{"compound": "hexagonal Mg3Pt2Sn2", "space_group": "#194", "method": "DFT-r2SCAN", "free-carrier plasma energy without interband screening [eV]": 5.02, "lowest of the three principal unscreened plasma energies [eV]": 3.85, "lowest-energy plasmon [eV]": 14.45, "Q_LSP (−ε′/ε″) at 633 nm": 0.29, "solar absorptivity of the opaque material [%]": 35, "luminous transmittance of a 10 nm thick film [%]": 23}
{"compound": "(HBr)(HI)", "space_group": "Cm", "method": "r2SCAN+rVV10 shifted to the HSE06 gap", "refractive index n_b at 589 nm": 1.67, "refractive index (589 nm, 16° from c)": 1.91, "refractive index at 589 nm in a direction 17° from the a axis": 1.93}